[r2SCAN] beta-Si3N4 [P63/m], Mg_{Si}–Si_{N} complex, charge +3, C1 but nearly Cs symmetry, local vibrational mode: the 2nd highest of 2, mostly of atoms other than the defect's Si, in a phonon gap (remark: may depend on the cell's size and k-points; may lie within the host's longitudinal optical band): share of the mode's kinetic energy (on an N 1.90 Å from the defect's Si) = 0.58, share of the mode's kinetic energy (on an N 1.67 Å from the defect's Si) = 0.05, share of the mode's kinetic energy (on an N 1.73 Å from the defect's Si, the higher in share of 2 such) = 0.02, share of the mode's kinetic energy (on an N 1.73 Å from the defect's Si, the lower in share of 2 such) = 0.02
[r2SCAN] monoclinic HfO2, C_{O}–N_{O} complex, charge +2, at a 3-fold site of O, C1 symmetry, local vibrational mode: the only one, mainly a stretch of N-C: share of the mode's kinetic energy (on the defect's C) = 0.55, share of the mode's kinetic energy (on the defect's N) = 0.46
[r2SCAN] GaN, Cd_{Ga}–H_{i} complex, charge 0, Cs symmetry, local vibrational mode: the 4th highest of 4, mostly of atoms other than the defect's H, in a phonon gap: share of the mode's kinetic energy (on an N 1.02 Å from the defect's H) = 0.80, share of the mode's kinetic energy (on the defect's H) = 0.05
[r2SCAN] 4H-SiC [P63mc], P_{Si}–N_{i} complex, 4H polytype, charge 0, Cs symmetry, local vibrational mode: the 3rd highest of 3, mostly of atoms other than the defect's N and P, in a phonon gap: share of the mode's kinetic energy (on a C 1.82 Å from the defect's P) = 0.42, share of the mode's kinetic energy (on a nearby C) = 0.17, share of the mode's kinetic energy (on the defect's P) = 0.07, share of the mode's kinetic energy (on a Si 1.97 Å from the defect's N) = 0.03